DFT results

Ba1 Nb2 O6 (#55), (010) facet, outermost layer half a plane of Ba, subsurface O
functional: r2SCAN
surface formation energy: 0.78 J m-2